Calculated properties

Q: What does optPBE-vdW give for NiVO4 (Imma) (remark: doubtful: the moment doesn't fit the electron count, so bands are partly filled on this k-mesh)?
A: The largest spin moment on one atom is 0.702 μB.